Simulation summary

[r²SCAN ΔSCF on r²SCAN+rVV10 geometries] bare Cu(111) surface, I atom (bonded to 3 Cu of the surface; one of 4 alike) of reacted GeI4 (split into GeI (on Cu) and 3 × I (on Cu)), coverage 1.14 per nm² (remark: not checked against measurements; other products may be lower): ΔBE(I 3d5/2) vs. I bonded to Ge in GeI4(g) (adsorbate-free surface work function Φ added) = -2.24 eV, I 3d5/2 binding-energy shift excluding final-state relaxation, relative to I bound to Ge in gaseous GeI4 and aligned to the vacuum level by adding the adsorbate-free work function = 0.15 eV, core-hole screening part of the I 3d5/2 CLS relative to I bonded to Ge in an isolated GeI4 molecule, with the pre-adsorption surface work function added to the binding energy = -2.39 eV
[RPBE ΔSCF on r²SCAN+rVV10 geometries] bare RuAl(110), I atom (bonded to 2 Ru of the surface) of reacted HI (split into I (on Ru) and H (on Ru)), coverage 1.00 per nm² (remark: not checked against measurements; other products may be lower): ΔBE(I 3d5/2) vs. I bonded to H in HI(g) (adsorbate-free surface work function Φ added) = -3.41 eV
[PBEsol ΔSCF on r²SCAN+rVV10 geometries] bare Ir(111) surface, I atom (in I2Ti; bonded to Ti, and to Ir of the surface; one of 2 alike) of reacted TiI4 (split into I2Ti (on Ir) and 2 × I (on Ir)), coverage 0.98 per nm² (remark: not checked against measurements; other products may be lower): core-level I 3d5/2 binding-energy shift (relative to I bonded to Ti in gaseous titanium tetraiodide, after adding the adsorbate-free surface's work function) = -0.98 eV
[PBEsol ΔSCF on r²SCAN+rVV10 geometries] clean α-Al2O3(0001) surface, I atom (bonded to Hf) of intact adsorbed HfI4, coverage 0.73 per nm² (remark: not checked against measurements; at best metastable, as a reacted form is lower): I 3d5/2 core-electron binding energy shift (ΔCEBE) relative to I bound to Hf in an isolated HfI4 molecule = -2.37 eV
[PBEsol ΔSCF on r²SCAN+rVV10 geometries] clean monoclinic ZrO2(-111) slab, I atom (bonded to 2 Zr of the surface) of reacted SiH2I2 (split into H2ISi (on O and Zr) and I (on Zr)), coverage 0.75 per nm² (remark: not checked against measurements; other products may be lower): I 3d5/2 core-electron binding energy shift (ΔCEBE) relative to I bound to Si in an isolated SiH2I2 molecule = -2.57 eV
[r²SCAN ΔSCF on r²SCAN+rVV10 geometries] Ru(0001), with a quarter layer of O in hcp hollows (2×2), I atom (bonded to 3 Ru of the surface) of reacted HI (split into I (on Ru) and H (on Ru)), coverage 0.99 per nm² (remark: not checked against measurements; other products may be lower): ΔBE(I 3d5/2) vs. I bonded to H in HI(g) (adsorbate-free surface work function Φ added) = -2.65 eV, I 3d5/2 binding-energy shift excluding final-state relaxation, relative to I bound to H in gaseous HI and aligned to the vacuum level by adding the adsorbate-free work function = 1.27 eV, core-hole screening part of the I 3d5/2 CLS relative to I bonded to H in an isolated HI molecule, with the pre-adsorption surface work function added to the binding energy = -3.92 eV
[PBEsol ΔSCF on r²SCAN+rVV10 geometries] clean (110) surface of NiAl, I atom (bonded to 2 Ni and Al of the surface; one of 3 alike) of reacted SiI4 (split into Si (on Al and Ni) and 4 × I (on Al and Ni)), coverage 1.08 per nm² (remark: not checked against measurements; other products may be lower): ΔBE(I 3d5/2) vs. I bonded to Si in SiI4(g) (adsorbate-free surface work function Φ added) = -1.75 eV
[r²SCAN ΔSCF on r²SCAN+rVV10 geometries] non-crystalline HfO2 carrying 6.7 OH per nm² of surface, I atom (bonded to C, and to Hf of the surface) of intact adsorbed EtI, coverage 0.84 per nm² (remark: not checked against measurements; one small patch, and a learned potential made the glass): core-level I 3d5/2 binding-energy shift (relative to I bonded to C in gaseous EtI) = -0.95 eV, initial-state part of the I 3d5/2 shift (relative to I bonded to C in gaseous EtI) = 0.39 eV, final-state (screening) part of the I 3d5/2 shift (relative to I bonded to C in gaseous EtI) = -1.34 eV
[HSE06 ΔSCF on r²SCAN+rVV10 geometries] amorphous InGaZnO4 with 6.9 OH per nm², I atom (bonded to Si; accepting an H bond from O) of intact adsorbed SiH2I2, coverage 0.86 per nm² (remark: not checked against measurements; one small patch, and a learned potential made the glass; the surface is metastable, as it has a lower form; at best metastable, as a reacted form is lower): I 3d5/2 core-electron binding energy shift (ΔCEBE) relative to I bound to Si in an isolated SiH2I2 molecule = -1.17 eV
[r²SCAN ΔSCF on r²SCAN+rVV10 geometries] Si(100)-(2×1), with one H on each dimer atom, I atom (in H2ISi; bonded to Si) of the adsorbed product of the step Si-H* + SiH2I2 → Si-SiH2I* + HI, coverage 0.85 per nm² (remark: not checked against measurements; the product may have lower forms): I 3d5/2 core-electron binding energy shift (ΔCEBE) relative to I bound to Si in an isolated SiH2I2 molecule = -1.86 eV, initial-state contribution to the I 3d5/2 core-level shift relative to I bonded to Si in gas-phase SiH2I2 = -0.29 eV, final-state effect on the I 3d5/2 core-electron binding energy shift from I bonded to Si in gaseous SiH2I2 = -1.57 eV
[PBEsol ΔSCF on r²SCAN+rVV10 geometries] p(2×1)-O/Mo(110) (0.5 ML, threefold hollow), I atom (bonded to Hf) of intact adsorbed HfI4, coverage 0.89 per nm² (remark: not checked against measurements; a charge-transfer final state, so the main line may lie higher): ΔBE(I 3d5/2) vs. I bonded to Hf in HfI4(g) (adsorbate-free surface work function Φ added) = -1.79 eV
[HSE06 ΔSCF on r²SCAN+rVV10 geometries] 4H-SiC(0001) surface with one OH bonded to each topmost Si atom, I atom (bonded to Hf; one of 4 alike) of intact adsorbed HfI4, coverage 1.02 per nm² (remark: not checked against measurements; an idealized termination): I 3d5/2 core-electron binding energy shift (ΔCEBE) relative to I bound to Hf in an isolated HfI4 molecule = -3.14 eV
[PBEsol ΔSCF on r²SCAN+rVV10 geometries] bare NiSi(010), in the setting Pnma, whose b is the shortest axis, I atom (in I2Si; bonded to Si, and to Ni of the surface; one of 2 alike) of reacted SiI4 (split into I2Si (on Ni and Si) and 2 × I (on Ni and Si)), coverage 0.89 per nm² (remark: not checked against measurements; the thin slab distorts; the surface is metastable, as it has a lower form; other products may be lower): ΔBE(I 3d5/2) vs. I bonded to Si in SiI4(g) (adsorbate-free surface work function Φ added) = -2.10 eV
[RPBE ΔSCF on r²SCAN+rVV10 geometries] bare (001) surface of C54-TiSi2, I atom (bonded to Hf, and to Ti of the surface; one of 4 alike) of intact adsorbed HfI4, coverage 0.64 per nm² (remark: not checked against measurements; the thin slab distorts; the surface is metastable, as it has a lower form): ΔBE(I 3d5/2) vs. I bonded to Hf in HfI4(g) (adsorbate-free surface work function Φ added) = -2.79 eV
[r²SCAN ΔSCF on r²SCAN+rVV10 geometries] α-cristobalite SiO2(101) with 4.9 single silanols per nm², I atom (in H2HfI2N; bonded to Hf; one of 2 alike) of the adsorbed product of the step O-HfI3* + NH3 → O-HfI2(NH2)* + HI (earlier: HfI4 binds at O-H and loses I as HI), coverage 0.61 per nm² (remark: not checked against measurements; the product may have lower forms): I 3d5/2 core-electron binding energy shift (ΔCEBE) relative to I bound to Hf in an isolated HfI4 molecule = -1.01 eV, initial-state contribution to the I 3d5/2 core-level shift relative to I bonded to Hf in gas-phase HfI4 = -0.67 eV, final-state effect on the I 3d5/2 core-electron binding energy shift from I bonded to Hf in gaseous HfI4 = -0.34 eV
[RPBE ΔSCF on r²SCAN+rVV10 geometries] bare Rh(111), I atom (bonded to 3 Rh of the surface; one of 3 alike) of reacted SiI4 (split into ISi (on Rh) and 3 × I (on Rh)), coverage 1.01 per nm² (remark: not checked against measurements; other products may be lower): ΔBE(I 3d5/2) vs. I bonded to Si in SiI4(g) (adsorbate-free surface work function Φ added) = -1.71 eV
[PBEsol ΔSCF on r²SCAN+rVV10 geometries] β-Si3N4(0001) surface with 6.0 NH2 and 6.0 NH groups per nm², I atom (in HfI3; bonded to Hf; accepting an H bond from N; one of 3 alike) of the adsorbed product of the step N-H* + HfI4 → N-HfI3* + HI, coverage 0.67 per nm² (remark: not checked against measurements; the product may have lower forms): I 3d5/2 core-electron binding energy shift (ΔCEBE) relative to I bound to Hf in an isolated HfI4 molecule = -3.82 eV
[PBEsol ΔSCF on r²SCAN+rVV10 geometries] clean Si-Co-Si trilayer-terminated CoSi2(111), I atom (bonded to Co and Si of the surface) of reacted HI (split into I (on Co and Si) and H (on Co)), coverage 0.91 per nm² (remark: not checked against measurements; other products may be lower): ΔBE(I 3d5/2) vs. I bonded to H in HI(g) (adsorbate-free surface work function Φ added) = -2.95 eV
[PBEsol ΔSCF on r²SCAN+rVV10 geometries] bare W(110) surface, I atom (bonded to 3 W of the surface; one of 2 alike) of reacted SiH2I2 (split into SiH2 (on W) and 2 × I (on W)), coverage 0.88 per nm² (remark: not checked against measurements; other products may be lower): ΔBE(I 3d5/2) vs. I bonded to Si in SiH2I2(g) (adsorbate-free surface work function Φ added) = -1.36 eV